crystal & symmetry & functional & result \\
\hline
Ta4CN3 & Pm-3m & GGA-PBEsol & mean atomic volume 10.6 A^3/atom \\
MoW2Se9 & Cmmm & PET-MAD-S 1.6 (machine-learned potential) & compression modulus 64 GPa \\